First-principles data

We ran DFT-r2SCAN on neutral Va(Pt) (next to 5 Pd and 7 Pt) in Pt-Pd compound Pt4Pd3 in Immm (35-atom cell) and found that its density of electronic states g(E) within roughly 0.4 eV on either side of the Fermi level is 1.512 states/eV per atom.